Computed values

formula & symmetry & system & theory & remark & substitution energy [eV] \\
\hline
orthorhombic ordered Ge$_{0.25}$Si$_{0.75}$O$_2$ & Immm & Al atom occupying a Si lattice site (Al$_{Si}$) (site 1 of 2), 1/9 substitution & MACE-MPA-0 (machine-learned potential) & - & 0.03 \\
monoclinic ordered SnS$_{0.75}$Se$_{1.25}$ & Pm & Bi atom occupying a S lattice site (Bi$_{S}$) (site 1 of 3), 1/6 substitution & PBE+D3(BJ) & doubtful & 1.29 \\
cubic ordered InSb$_{0.75}$As$_{0.25}$ & P-43m & Sn atom occupying an In lattice site (Sn$_{In}$), 1/16 substitution & DFT (PBE) & doubtful & 0.35 \\
HfZr2CN2 & I4mm & Mo substituting for Hf, 1 in 5 & DFT (PBE) & - & 2.89 \\
Ag2GaAlSe4 & I-4 & Ge substituting for Ga, 1 in 4 & SevenNet-0 (machine-learned potential) & - & 1.08 \\
rhombohedral ScGeSbTe$_4$ & R3m & Hg atom occupying a Sb lattice site (Hg$_{Sb}$), 1/4 substitution & r2SCAN+rVV10 & - & -0.16 \\
orthorhombic ordered Hf$_{0.5}$Zr$_{0.5}$O$_2$ & Pmn2$_1$ & Sc atom occupying a Zr lattice site (Sc$_{Zr}$), 1/4 substitution & DFT (PBEsol) & - & 2.44 \\
Nb$_2$CSn MAX phase & - & O atom occupying a C lattice site (O$_{C}$), 1/8 substitution & MACE-MPA-0 (machine-learned potential) & - & -0.85 \\
Ta4NbN5 & P-6m2 & Mo substituting for Nb, 1 in 4 & SevenNet-0 (machine-learned potential) & - & 1.55 \\
rhombohedral GaAl$_3$N$_2$As$_2$ & R3m & Si atom occupying a N lattice site (Si$_{N}$) (next to 3 Al and 1 Ga), 1/8 substitution & SCAN & doubtful: it includes the strain energy of another functional's geometry & 1.79 \\
trigonal TaNbWP$_3$ & P3m1 & vanadium atom occupying a Ta lattice site, 1/4 substitution & r2SCAN meta-GGA & doubtful: it includes the strain energy of another functional's geometry & 0.37 \\
tetragonal CdHg$_2$ZnTe$_4$ & I-4 & Ga atom occupying a Cd lattice site (Ga$_{Cd}$), 1/4 substitution & rev-vdW-DF2 & doubtful: it includes the strain energy of another functional's geometry & 0.62 \\